| Compound | Symmetry | Theory | Result |
|---|---|---|---|
| Bi4As2S3 | C2/m | r2SCAN+rVV10 | crystallographic density Dx 7.37 g/cm³; decomposition energy (negative if stable) 42 meV per atom; atomization energy per atom 3.07 eV per atom; N(EF) 0.01 per eV per atom |
| Pa2CrSi2 | Cmcm, No. 63 | DFT (r2SCAN) | cell volume per atom 19.9 A^3/atom |
| Fe2Pt | I41/amd | DFT (r2SCAN) | formation energy from the elements -0.22 eV per atom |
| RaGeF6 | F-43m, No. 216 | DFT (r2SCAN) | magnetization M 0.00 Bohr magnetons per atom |